DFT results

With r2SCAN+rVV10, we obtain for a surface Co atom (bonded to H and 9 Co, and to 2 B of the adsorbate; level with the adsorbate-free surface's top heavy atom) beside reacted B2H6 (split into B2H5 (on Co) and H (on Co)) on clean (0001) surface of cobalt (adsorption density 1.19 nm⁻²) (remark: other products may be lower) a Co–H bond length of 1.74 Å, a minimum Co–Co bond length of 2.41 Å, a length of the longest cobalt–cobalt bond of 2.52 Å and a Co–B(ads) bond length of 2.10 Å.